r²SCAN run on hexagonal BaSn3 (space group P6_3/mmc) finished: G = 16 GPa, modulus of elasticity in tension = 41 GPa
TASK run on orthorhombic perovskite potassium niobium oxide finished: excess of the minimum direct energy gap over Eg (DFT, TASK functional) = 0.91 eV